Computed values

Task: estimate the DFT-r2SCAN result for rhombohedral K2LiAlH6 (R-3m).
Answer: magnetization M 0.00 μB/atom

Task: estimate the r²SCAN+rVV10 result for orthorhombic Ca2ZrO4 (Pbam).
Answer: atomic volume 13.1 Å³/atom

Task: estimate the DFT-r2SCAN result for the (1 0 3) tetragonal ScPd2Si2 surface (I4/mmm).
Answer: work function Φ 4.35 eV

In experiments on Pd16S7 (I-43m), the band gap is 0 eV (cubic, a metal, no gap).
Task: estimate the PBEsol+DMFT at 600 K with a fixed double counting, paramagnetic result for vasilite (Pd16S7).
Answer: DMFT-calculated electronic gap of the paramagnet 0.0 eV, effective mass enhancement from dynamical mean-field theory 1.11, Sommerfeld constant per formula unit calculated within DMFT 43.1 mJ/(mol K²), largest DMFT instantaneous on-site magnetic moment (z component) 0.80 μB and max. long-lived local moment mz (DMFT, PM phase) 0.10 μB